Simulation summary

[HISS+SOC] ordered TaGa0.75Al0.25 (space group #25), +1% strain applied along the [001] axis: density of states within about 0.2 eV of the Fermi level = 0.152 states/eV per atom, energy relative to the unstrained cell = 1.311 meV/atom, uniaxial stress, positive in tension = 2.347 GPa
[evGW0@r2SCAN] Mg2Ti2Ir2InAl (space group P-4m2): onset of strong absorption (10 per μm) = 1.735 eV, reflectance at 589 nm = 55.63 %, refractive index at 589 nm = 6.181, extinction coefficient at 589 nm = 2.040, refractive index at 193 nm = 1.493, extinction coefficient at 193 nm = 2.489
[PET-OMat-S (machine-learned potential)] Cu2AgInTiSe4 (space group P-42m): formation energy = -0.5 eV per atom
[r2SCAN meta-GGA] CaBiPO6 (space group #149): volume = 12 Å³ per atom
[HSE06 hybrid DFT] Bi2Ge2O7 (space group #227): volume = 12 Å³ per atom
[r2SCAN meta-GGA] Sc4PtNi2Al (space group #166): formation energy = -0.7 eV per atom
[rVV10] Pb4H6Cl10Si4 (space group P-1), at 4.5 GPa (remark: without LO-TO splitting): highest zone-center phonon frequency = 1765 cm⁻¹
[MACE-MPA-0 (machine-learned potential)] Mg2In2O5 (space group #194): volume = 13 Å³ per atom
[PBEsol+SOC] Heusler NbCo2Al (space group #225): net magnetic moment = 0.5 μB per atom [measured: saturation moment per atom = 0.338 μB (at 4.2 or 5 K)]
[r2SCAN meta-GGA] CoNi7 (space group #225), (001) in-plane biaxial strain of -1.5%: reflectance at 589 nm = 67.72 %, refractive index at 589 nm = 2.527, extinction coefficient at 589 nm = 4.345, refractive index at 193 nm = 1.621, extinction coefficient at 193 nm = 2.111
[PET-OMat-S (machine-learned potential)] Sc4RuCo (space group I422), at 4 GPa: volume = 19 Å³ per atom
[SevenNet-0 (machine-learned potential)] Mg6Pd2AlGa (space group #25), -0.5% strain applied along the [010] axis (remark: doubtful: it relaxed to a cell whose proportions differ from the given one's by over 8%): volume = 19 Å³ per atom